First-principles data

compound	symmetry	theory	ΔE_f [eV atom⁻¹]
GaHgS₂Cl	Pnnm	r²SCAN+rVV10	-0.7
YNiCl	R-3m	r²SCAN+rVV10	-1.2